DFT results

Formula, Symmetry, Case, Functional, Bader charge on Br for defect charge state q = +1 [e], Bader charge on Br for defect charge state q = 0 [e], Bader charge on Br for defect charge state q = -1 [e]
3R-MoS2, "R3m, #160", "Br substituting for S, substitutional site 3a, coordination number 3 with Mo ligands, mean bond length at the site 2.40 Å", r2SCAN+rVV10, -0.34, -0.39, -0.44